Computed values

Q: What does rev-vdW-DF2//r2SCAN+rVV10 give for (1,3-cyclohexadiene)(p-cymene)ruthenium adsorbed on pristine Pt(111) (slab cell with a surface area of 1.07 nm²) (remark: this method missed its lab check on desorption; crowded by its periodic images; its electronic state is in doubt; the adsorbed molecule has a nearly broken bond)?
A: The molecular adsorption energy (negative if bound) is -2.70 eV.

Task: estimate the rev-vdW-DF2//r2SCAN+rVV10 result for bis(ethylbenzene)molybdenum adsorbed on bare Co(0001) (1.47 nm² cell) (remark: this method missed its lab check on desorption; a structure isn't fully relaxed; the adsorbed molecule has a nearly broken bond).
Answer: molecular adsorption energy (negative if bound) -1.69 eV

Q: What does optB88-vdW//r2SCAN+rVV10 give for tetraisopropoxohafnium adsorbed on a full inhibitor layer of butanethiol (bound by BuSH → C4H9S* + ½ H2; 6.1 per nm²), less one molecule per cell, on pristine W(110) (slab cell with a surface area of 1.48 nm²) (remark: not checked against measurements; the reference layer relaxed to a lower form)?
A: The molecular adsorption energy (negative if bound) is -1.05 eV.

Q: What does optB88-vdW//r2SCAN+rVV10 give for MoO2Br2 adsorbed on bare cubic TaN(100), distorted (slab cell with a surface area of 1.54 nm²) (remark: not checked against measurements; its electronic state is in doubt; the ideal slab's distortion is peculiar to this cell)?
A: The molecular adsorption energy (negative if bound) is -5.97 eV.

Q: What does HSE06-D3(BJ)//r2SCAN+rVV10 give for HfCl4 adsorbed on a full inhibitor layer of pinacolborane (bound by HBpin + H* → BC6H12O2* + H2; 1.7 per nm²) on NH2/NH-terminated amorphous Si3N4 (4.3 NH2/nm², 4.3 NH/nm²) (slab cell with a surface area of 1.16 nm²) (remark: not checked against measurements; one patch of a glass that a learned potential made; the slab has a lower form)?
A: The molecular adsorption energy (negative if bound) is -1.88 eV.

Task: estimate the rev-vdW-DF2//r2SCAN+rVV10 result for H2O adsorbed on a full inhibitor layer of butyl(dimethylamino)dimethylsilane (bound by SiMe2(nBu)(NMe2) → SiC8H20N* + ½ H2; 1.3 per nm²) on pristine Cu(111) (slab cell with a surface area of 1.48 nm²) (remark: r2SCAN+rVV10 missed its lab check on layers' densities and losses).
Answer: molecular adsorption energy (negative if bound) -0.37 eV

Q: What does r2SCAN+rVV10 give for MoOCl4 adsorbed on Si(100)-(2×1), with one Cl on each dimer atom (1.18 nm² cell) (remark: not checked against measurements)?
A: The molecular adsorption energy (negative if bound) is -0.46 eV.

Task: estimate the optB88-vdW//r2SCAN+rVV10 result for tricarbonyl(trimethylenemethane)ruthenium adsorbed on a full inhibitor layer of 1,3-diisopropylimidazol-2-ylidene (bound by IiPr → C9H15N2* + ½ H2; 1.7 per nm²) on bare TiN(100) (1.78 nm² cell) (remark: not checked against measurements; its electronic state is in doubt).
Answer: molecular adsorption energy (negative if bound) -0.97 eV

Task: estimate the r2SCAN+rVV10 result for tetrakis(dimethylamido)hafnium adsorbed on a full inhibitor layer of aniline (bound by aniline + OH* → C6H6N* + H2O; 3.3 per nm²), less one molecule per cell, on hydroxylated hexagonal La2O3(0001), with 10.0 OH per nm² (1.20 nm² cell) (remark: not checked against measurements; the slab has a lower form; the surface has many forms, and lower ones may exist).
Answer: molecular adsorption energy (negative if bound) -0.92 eV

Q: What does r2SCAN+rVV10 give for tetrakis(ethylmethylamido)hafnium adsorbed on SiC (4H polytype, (0001) surface, one H bound to each top Si) (slab cell with a surface area of 1.56 nm²) (remark: not checked against measurements; on the hexagonally stacked one of this polytype's two terraces)?
A: The molecular adsorption energy (negative if bound) is -0.65 eV.

Q: What does RPBE//r2SCAN+rVV10 give for H2 adsorbed on disordered RuO2 layer on Ru(0001), with 3.8 OH per nm² (a model of ruthenium's native oxide), carrying the product of O-H* + MoF6 → O-MoF5* + HF (1.57 nm² cell) (remark: not checked against measurements; its electronic state is in doubt; one patch of a glass that a learned potential made; the precursor's own reaction is doubtful)?
A: The molecular adsorption energy (negative if bound) is 0.16 eV.

Q: What does r2SCAN+rVV10 give for HfCl4 adsorbed on a full inhibitor layer of butylphosphonic acid (bound by BuPO3H2 → PC4H10O3* + H*; 2.8 per nm²), less one molecule per cell, on OH-terminated wz-CoO(0001), 5.7 bridge-bonded OH per nm², a model for cobalt's native oxide (slab cell with a surface area of 1.40 nm²) (remark: not checked against measurements; includes a rearrangement of the surface)?
A: The molecular adsorption energy (negative if bound) is -3.08 eV.

Q: What does ωB97M-V//r2SCAN+rVV10 give for methoxo(methyl)bis(methylcyclopentadienyl)hafnium adsorbed on a full inhibitor layer of ethanol (bound by EtOH + OH* → C2H5O* + H2O; 5.9 per nm²), less one molecule per cell, on amorphous HfO2 with 6.7×10¹⁴ OH/cm² (slab cell with a surface area of 1.19 nm²) (remark: not checked against measurements; one patch of a glass that a learned potential made)?
A: The molecular adsorption energy (negative if bound) is -1.11 eV.

Task: estimate the rev-vdW-DF2//r2SCAN+rVV10 result for HfCl4 adsorbed on α-cristobalite SiO2(101) surface with 4.9 OCH3 groups per nm² (slab cell with a surface area of 1.63 nm²) (remark: not checked against measurements).
Answer: molecular adsorption energy (negative if bound) -0.74 eV

Task: estimate the rev-vdW-DF2//r2SCAN+rVV10 result for tetrakis(dimethylamido)titanium adsorbed on a full inhibitor layer of acetylacetone (enol) (bound by Hacac + OH* → C5H7O2* + H2O; 2.0 per nm²), less one molecule per cell, on amorphous TiO2 with 4.1×10¹⁴ OH/cm² (slab cell with a surface area of 1.46 nm²) (remark: not checked against measurements; one patch of a glass that a learned potential made).
Answer: molecular adsorption energy (negative if bound) -0.73 eV

Task: estimate the r2SCAN+rVV10 result for MoCl5 adsorbed on bare Si-Co-Si-terminated CoSi2(111) surface (slab cell with a surface area of 1.10 nm²) (remark: not checked against measurements; a lower, reacted state exists).
Answer: molecular adsorption energy (negative if bound) -3.38 eV

Task: estimate the optB88-vdW//r2SCAN+rVV10 result for H2 adsorbed on Cu2O(100) with 5.6 bridging OH per nm² (a model of copper's native oxide), carrying the product of O-H* + Mo(MeCp)(CO)2(NO) → O-Mo(CO)2(NO)* + MeCpH (1.43 nm² cell) (remark: not checked against measurements).
Answer: molecular adsorption energy (negative if bound) -0.10 eV

Q: What does rev-vdW-DF2//r2SCAN+rVV10 give for MoCl5 adsorbed on a full inhibitor layer of ethanol (bound by EtOH → C2H5O* + H*; 5.1 per nm²) on bare C54-TiSi2(001) (1.57 nm² cell) (remark: not checked against measurements; the adsorbed precursor is ionized, so this holds only at about one per cell; the slab has a lower form)?
A: The molecular adsorption energy (negative if bound) is -1.25 eV.

Q: What does rev-vdW-DF2//r2SCAN+rVV10 give for MoCl5 adsorbed on a full inhibitor layer of trimethoxy(phenyl)silane (bound by SiPh(OMe)3 + H* → SiC8H11O2* + CH4O; 1.8 per nm²), less one molecule per cell, on amorphous Al2O3 with 7.2×10¹⁴ OH/cm² (slab cell with a surface area of 1.11 nm²) (remark: not checked against measurements; one patch of a glass that a learned potential made; the slab has a lower form)?
A: The molecular adsorption energy (negative if bound) is -1.45 eV.

Q: What does r2SCAN+rVV10 give for H2 adsorbed on a full inhibitor layer of butanethiol (bound by BuSH + OH* → C4H9S* + H2O; 4.1 per nm²) on amorphous MoO3 with 4.1 OH per nm² (a model of molybdenum's native oxide) (1.46 nm² cell) (remark: this method missed its lab check on layers' densities and losses; one patch of a glass that a learned potential made)?
A: The molecular adsorption energy (negative if bound) is -0.07 eV.

Task: estimate the ωB97M-V//r2SCAN+rVV10 result for H2 adsorbed on amorphous Ta2O5 with 4.7 OH per square nanometre, following O-H* + MoO2Br2 → O-MoO2Br* + HBr (slab cell with a surface area of 1.27 nm²) (remark: not checked against measurements; one patch of a glass that a learned potential made; the precursor's own reaction is doubtful; the reference surface relaxed to a lower form; the slab has a lower form).
Answer: molecular adsorption energy (negative if bound) -0.12 eV

Task: estimate the r2SCAN+rVV10 result for H2O adsorbed on a full inhibitor layer of 1-octanethiol (bound by OctSH → C8H17S* + ½ H2; 5.7 per nm²) on pristine Ru(0001) (slab cell with a surface area of 1.57 nm²) (remark: this method missed its lab check on layers' densities and losses).
Answer: molecular adsorption energy (negative if bound) -0.32 eV

Q: What does rev-vdW-DF2//r2SCAN+rVV10 give for HfCl4 adsorbed on a full inhibitor layer of butanethiol (bound by BuSH → C4H9S* + ½ H2; 7.0 per nm²) on pristine Rh(111) (slab cell with a surface area of 0.99 nm²) (remark: not checked against measurements; its electronic state is in doubt; r2SCAN+rVV10's magnetism here may be an artefact)?
A: The molecular adsorption energy (negative if bound) is -0.22 eV.

Task: estimate the rev-vdW-DF2//r2SCAN+rVV10 result for bis(cyclopentadienyl)ruthenium adsorbed on Mo(110) + (2×1)-O(3-fold hollow) at θ = 1/2 (slab cell with a surface area of 1.12 nm²) (remark: not checked against measurements).
Answer: molecular adsorption energy (negative if bound) -0.67 eV